Computed values

In0.1875Al0.6875Ga0.125N/GaN heterojunction on GaN(0001) by HSE06+SOC (remark: this method failed a lab check: barrier for holes) → hole barrier from the first layer into the second -0.314 eV
Ga0.5625Al0.4375N/Ga0.625Al0.375N heterojunction on GaN(0001) by HSE06+SOC (remark: this method failed a lab check: barrier for holes) → hole barrier from the first layer into the second -0.0345 eV
SrHfO3/SrSnO3 on SrSnO3(001) by a dielectric-dependent hybrid+SOC → hole barrier from the first layer into the second 0.148 eV, calculated first layer's gap 6.39 eV, calculated second layer's gap 4.28 eV
Ge/CdS on Ge0.90625Sn0.09375(110) by HSE06+SOC → hole barrier from the first layer into the second 1.88 eV, calculated first layer's gap 0.442 eV, calculated second layer's gap 2.07 eV; vs expt.: the interface of Ge with CdS: valence band offset = 1.75 eV (in size, amorphous Ge on cleaved CdS, photoemission)
K0.5Ag0.5Ta0.5Nb0.5O3/Ba0.5Sr0.5TiO3 on SrTiO3(001) by a dielectric-dependent hybrid+SOC → hole barrier from the first layer into the second 0.144 eV, calculated first layer's gap 3.00 eV, calculated second layer's gap 3.30 eV
β-Al0.25In0.25Ga1.5O3/β-Al0.75In0.5Ga0.75O3 heterojunction on β-Al0.75In0.5Ga0.75O3(001) by a dielectric-dependent hybrid+SOC (remark: this method failed a lab check: barrier for holes) → hole barrier from the first layer into the second -0.00907 eV
LaScO3/BaSnO3 heterojunction on BaSnO3(001) by a dielectric-dependent hybrid+SOC → hole barrier from the first layer into the second 0.493 eV, calculated first layer's gap 6.04 eV, calculated second layer's gap 3.03 eV
BiSc0.75Al0.25O3/CaSnO3 heterojunction on BiSc0.75Al0.25O3(001) by a dielectric-dependent hybrid+SOC → hole barrier from the first layer into the second 1.71 eV, calculated first layer's gap 3.30 eV, calculated second layer's gap 4.93 eV
Zn0.4375Mg0.5625Te/AlSb on Zn0.4375Mg0.5625Te(110) by HSE06+SOC → hole barrier from the first layer into the second -0.967 eV, calculated first layer's gap 2.45 eV, calculated second layer's gap 1.38 eV
LaScO3/Y0.5Bi0.5Al0.25Sc0.75O3 heterojunction on GdScO3(001) by a dielectric-dependent hybrid+SOC → hole barrier from the first layer into the second -0.972 eV, calculated first layer's gap 6.21 eV, calculated second layer's gap 4.06 eV
In0.0625Al0.1875Ga0.75N/In0.1875Ga0.8125N on In0.1875Ga0.8125N(0001) by HSE06+SOC (remark: this method failed a lab check: barrier for holes) → hole barrier from the first layer into the second -0.230 eV
Sr0.5Pb0.5Hf0.75Sn0.25O3/SrHfO3 heterojunction on SrHfO3(001) by a dielectric-dependent hybrid+SOC → hole barrier from the first layer into the second 1.10 eV, calculated first layer's gap 4.36 eV, calculated second layer's gap 6.44 eV
InP0.625As0.375/Cd0.6875Mg0.3125Se0.8125Te0.1875 heterojunction on GaSb(110) by HSE06+SOC → hole barrier from the first layer into the second 0.677 eV, calculated first layer's gap 0.579 eV, calculated second layer's gap 1.76 eV
In0.0625Al0.1875Ga0.75N/GaN on GaN(10−10) by HSE06+SOC (remark: this method failed a lab check: barrier for holes) → hole barrier from the first layer into the second -0.0660 eV
GaSb0.25As0.75/Ge heterojunction on GaAs(110) by HSE06+SOC → hole barrier from the first layer into the second -0.196 eV, calculated first layer's gap 0.959 eV, calculated second layer's gap 0.711 eV
β-Al1.5In0.25Ga0.25O3/β-AlGaO3 heterojunction on β-Ga2O3(010) by a dielectric-dependent hybrid+SOC (remark: this method failed a lab check: barrier for holes) → hole barrier from the first layer into the second -0.197 eV
GaAs/MgSe0.0625S0.9375 heterojunction on GaAs(110) by HSE06+SOC → hole barrier from the first layer into the second 2.53 eV, calculated first layer's gap 1.30 eV, calculated second layer's gap 4.34 eV
Bi0.5La0.5YO3/BaZrO3 heterojunction on BaZrO3(001) by a dielectric-dependent hybrid+SOC → hole barrier from the first layer into the second 0.859 eV, calculated first layer's gap 4.09 eV, calculated second layer's gap 5.16 eV
KNbO3/KSbO3 heterojunction on SrTiO3(001) by a dielectric-dependent hybrid+SOC → hole barrier from the first layer into the second 0.371 eV, calculated first layer's gap 2.98 eV, calculated second layer's gap 1.44 eV
Si0.125Ge0.875/In0.3125Al0.3125Ga0.375P0.875Sb0.125 on Ge(110) by HSE06+SOC → hole barrier from the first layer into the second 0.769 eV, calculated first layer's gap 0.767 eV, calculated second layer's gap 1.79 eV
β-Ga1.75In0.25O3/β-Al0.25In0.5Ga1.25O3 heterojunction on β-Ga1.75In0.25O3(010) by a dielectric-dependent hybrid+SOC (remark: this method failed a lab check: barrier for holes) → hole barrier from the first layer into the second -0.142 eV
Ga0.8125Al0.1875N/In0.0625Al0.25Ga0.6875N heterojunction on Ga0.8125Al0.1875N(0001) by HSE06+SOC (remark: this method failed a lab check: barrier for holes) → hole barrier from the first layer into the second 5.32e-05 eV
Ga0.875Al0.125N/Ga0.625Al0.375N heterojunction on GaN(0001) by HSE06+SOC (remark: this method failed a lab check: barrier for holes) → hole barrier from the first layer into the second 0.130 eV
Ba0.5Ca0.5Hf0.25Sn0.75O3/KNbO3 on KNbO3(001) by a dielectric-dependent hybrid+SOC → hole barrier from the first layer into the second -0.584 eV, calculated first layer's gap 5.24 eV, calculated second layer's gap 2.89 eV